Calculations on COZr2 (space group P4/mmm) with SevenNet-l3i5 (machine-learned potential) yield a volume per atom of 12.5 Å3/atom. Calculations on Na6OS5 (space group P31m) with PBEsol0 yield a theoretical VBM–CBM gap of 2.78 eV.